First-principles data

When intermetallic RePd6Au2 [C2/m] is calculated with PBEsol, the R at 589 nm is 69.40 %, the optical constant n at 589 nm is 2.828, the extinction coefficient κ (λ = 589 nm) is 4.724, the optical constant n at 193 nm is 1.136 and the extinction coefficient κ (λ = 193 nm) is 1.658.
When C3 Ga5 N1 [P6_3mc] is calculated with PBEsol, the lowest zone-center optical phonon frequency (negative if imaginary) is 47.97 cm⁻¹.
When intermetallic Hf5Zn3 [P4/mmm] (under biaxial strain of -3% in the (001) plane) is calculated with PBEsol, the avg. in-plane stress (+ = tension) is -2.375 GPa.
When intermetallic Fe2ZnSn4 [R-3m] is calculated with AM05 (remark: not the ground state), the computed VBM–CBM gap is 0.00 eV.
When ordered ScP0.8Sb0.2 [R-3m] is calculated with r2SCAN, the cell volume per atom is 20.0 Å³/atom.
We ran HSE06 on LiCuPb2Cl6 [R3] and found that its computed VBM–CBM gap is 3.89 eV.
We ran LDA on Fe7Ni [Pmmm] (-2.25% biaxial strain in the (001) plane) and found that its net magnetization is 2.14 μ_B/atom.
We ran r2SCAN-L on P4Se2S3 [C2/c] and found that its electron effective mass is 0.57 mₑ.
When Ag2 Cu1 S3 Se1 V1 [Cm] is calculated with PBEsol, the polycrystalline shear wave velocity is 1.858 km s⁻¹ and the elastic-constant Debye temperature TD is 216.1 K.
When CoNi4Cu3 [Cmm2] is calculated with PET-OMat-S (machine-learned potential), the Voigt–Reuss–Hill shear modulus is 75.46 GPa, the polycrystalline Young's modulus (Hill) is 198.6 GPa, the Poisson's ratio (Hill) is 0.316, the polycrystalline P-wave velocity is 5.566 km s⁻¹, the polycrystalline shear wave velocity is 2.888 km s⁻¹ and the elastic-constant Debye temperature TD is 431.3 K.
When the manganese iron germanide MnFe2Ge3 [Cmmm] is calculated with PBEsol, the cell volume per atom is 14.0 Å³/atom.
We ran HSE06 on the tungsten silicide W2Si [P-31m] (under biaxial strain of +2% in the (0001) plane) and found that its density of states within about 0.2 eV of the Fermi energy is 0.311 states/eV per atom.